Calculated properties

* kesterite copper zinc tin selenide in I-4, no. 82, Ga substituting for Sn, site fraction 1/4: r²SCAN unit-cell parameter a 5.655 Å, c lattice constant 11.37 Å, ⟨d⟩ from the doped site to its 4 NNs 2.440 Å, atomic volume change ΔΩ/Ω_0 -1.686 %